{"compound": "Cu2Mg7O9", "space_group": "P-1, triclinic", "method": "r2SCAN", "electron mass (at 33° from c) [m_e]": 4.3, "electron mass (at 23° from the normal to the ac plane) [m_e]": 6.3, "electron mass (at 29° from the normal to the bc plane) [m_e]": 37}
{"compound": "Os2O5", "space_group": "C2/c, monoclinic", "method": "r2SCAN", "sizes of spin moments (with spin-orbit coupling, Os) [μB]": 0.67}
{"compound": "Li2GaMoF8", "space_group": "Cmmm", "method": "r2SCAN+U", "electron mass (along c) [m_e]": 0.83, "electron mass (along b) [m_e]": 1.3, "electron mass (along a) [m_e]": 1.5}
{"compound": "Rb2HgF8", "space_group": "C2/m, monoclinic", "method": "r2SCAN", "magnetic moment [μB per atom]": 0.0}
{"compound": "Pd8ZnSe2", "space_group": "Cm, monoclinic", "method": "r2SCAN", "states at the Fermi level [per eV per atom]": 0.45}
{"compound": "CsCeIn2Cl6", "space_group": "R3", "method": "r2SCAN+U", "magnetic moment [μB per atom]": 0.1}
{"compound": "Cr6GaAs", "space_group": "R-3, rhombohedral", "method": "r2SCAN", "mean Bader basin volume (Cr) [Å³]": 13.1, "mean Bader basin volume (Ga) [Å³]": 17.4, "mean Bader basin volume (As) [Å³]": 20.5}
{"compound": "K2NaThF8", "space_group": "Pmmm, orthorhombic", "method": "r2SCAN shifted to the HSE06 gap", "onset of direct absorption at 1 per μm [eV]": 4.90, "theoretical onset above band gap [eV]": 0.96, "onset of direct absorption at 10 per μm [eV]": 5.38, "direct absorption at 589 nm [per μm]": 0.00, "efficiency of an ideal solar cell 0.5 μm thick by direct absorption [%]": 0.0}
{"compound": "CaHf4N5", "space_group": "R-3m, rhombohedral", "method": "r2SCAN", "colour CIELAB (L*)": 93, "colour CIELAB (a*)": -14, "colour CIELAB (b*)": 55, "colour CIELAB (C*)": 57}
{"compound": "NdCoSi2", "space_group": "Cmcm, orthorhombic", "method": "r2SCAN", "resistivity times mean free path along worst axis [×10⁻¹⁶ Ω m²]": 36.8}
{"compound": "Y3BeCrS7", "space_group": "P63, hexagonal", "method": "r2SCAN", "elastic constant (C11) [GPa]": 105, "elastic constant (C12) [GPa]": 24.9, "elastic constant (C13) [GPa]": 37.9, "elastic constant (C33) [GPa]": 124, "elastic constant (C44) [GPa]": 45.2}
{"compound": "LaYPd4", "space_group": "F-43m, cubic", "method": "r2SCAN", "states at the Fermi level [per eV per atom]": 0.26}
{"compound": "Mg6Pt5", "space_group": "Cmmm, orthorhombic", "method": "r2SCAN", "permittivity at 633 nm (ε1)": -9.6, "permittivity at 633 nm (ε2)": 13}
{"compound": "K2PaUS6", "space_group": "P4/mmm, tetragonal", "method": "r2SCAN+rVV10 shifted to the HSE06 gap", "theoretical onset above band gap [eV]": 0.01, "onset of direct absorption at 10 per μm [eV]": 1.87, "direct absorption at 589 nm [per μm]": 20, "efficiency of an ideal solar cell 0.5 μm thick by direct absorption [%]": 28.6}
{"compound": "NiCu2Au", "space_group": "I4/mmm, tetragonal", "method": "r2SCAN", "volume [Å³ per atom]": 13}
{"compound": "C16H21N3", "space_group": "Cc", "method": "r2SCAN+rVV10", "electron density of states mass [m_e]": 4.9, "effective density of conduction states at 300 K [per cm³]": 2.7e+20, "distance to the next conduction band [eV]": 0.00, "hole density of states mass [m_e]": 21, "effective density of valence states at 300 K [per cm³]": 2.3e+21, "distance to the next valence band [eV]": 0.00}